Calculated properties

| crystal | system | functional | remark | Marcus-theory energy barrier to hole capture, initial charge -2 [eV] |
|---|---|---|---|---|
| monoclinic HfO2 | point defect C_O, O site surrounded by 4 Hf atoms averaging 2.20 Å away, m_tot(q = -1) = 1 μB, m_tot(q = -2) = 0 μB | HISS | one charge is never the lowest (negative U); the host also self-traps holes; such barriers missed their lab check, and real ones can be far lower | 1.66 |